DFT results

TaK₃Se₄ (I-43m) was studied in r²SCAN, where its calculated EP at the smallest direct gap equals 1.48 eV.

Within HSE, Mg₅Li₂Ge₂Te₈ (P-3m1) is found to have a calculated electronic band gap of 1.4 eV.

V2O5 (P4/n) was studied in HSE06, on the structure from r2SCAN, where its ε∞ (HSE06) equals 4.89. As measured, V2O5 (Pmmn) has an electronic permittivity of 4.

Bi₃LuO₄Cl₄ (Amm2) was studied in r2SCAN+D4, where its calculated electronic band gap equals 3.3 eV.

Within r²SCAN, Cu2Zr2Te5 (P-3m1) is found to have a net spin moment of 0.0 μB/atom.

Within HSE, Ti2O3(CNO)2 (C2/m) is found to have a calculated minimum direct band gap of 3.42 eV.

Tl₂Pd₃Se₂ (R-3m) was studied in r2SCAN+rVV10, where its mean atomic volume equals 21 Å^3/atom.

KVCl6 (C2/c) was studied in r²SCAN, where its high-frequency dielectric constant equals 5.89.

MoLiSe₂ (P-1) was studied in HSE, where its calculated minimum direct band gap equals 1.30 eV.

La₂CF (Fd-3m) was studied in r²SCAN, where its calculated electronic band gap equals 0.0 eV.

dilithium acetylide (Immm) was studied in the Wannier-Mott model (on r2SCAN's masses and permittivity), where its Wannier-Mott exciton radius equals 3.7 angstrom and its exciton binding energy in the hydrogenic Wannier model equals 0.632 eV.

Within r2SCAN+rVV10, KNa2Sb (Fm-3m) is found to have a net spin moment of 0.0 μB/atom.

Within r²SCAN, MoGeSi (P4/nmm) is found to have a ΔEf of -0.3 eV/atom.

Within r²SCAN, Pb₂GeF₈ (C2/m) is found to have a net spin moment of 0.0 μB/atom.

RbSCN (R3m) was studied in r2SCAN+rVV10, where its calculated electronic band gap equals 4.3 eV.

Within r2SCAN+rVV10, Sb(NH2)Se (Immm) is found to have a net spin moment of 0.0 μB/atom.

Within vdW-DF3-opt2, lutetium oxide iodide (P4/nmm) is found to have a calculated electronic band gap of 3.1 eV.

PtLiO₂ (Pmmm) was studied in r²SCAN, where its calculated electronic band gap equals 0.0 eV.

barium hexafluoroplumbate(IV) (P1) was studied in r2SCAN+rVV10, where its dn_avg/dP equals 12.12 10⁻³ per GPa, its largest stress-optical coefficient equals 11.6 per TPa, its largest longitudinal-mode acousto-optic figure of merit equals 10.35 10⁻¹⁵ s³/kg and its maximum n⁷p²/(ρv) for Brillouin scattering equals 107 10⁻⁹ m² s/kg.

AgCuPt₂ (P-3m1) was studied in GGA-PBEsol, where its ΔEf equals -0.1 eV/atom.

HfSeS (F-43m) was studied in r²SCAN, where its calculated minimum direct band gap equals 0.67 eV.

TlGaB₂O₆ (R-3) was studied in r²SCAN, where its ΔEf equals -2.0 eV/atom.

MoO₃·H₂O (Ama2) was studied in r2SCAN+rVV10, where its mean atomic volume equals 11 Å^3/atom.

Within r2SCAN+U, Cr5O12 (R-3) is found to have a net spin moment of 0.0 μB/atom.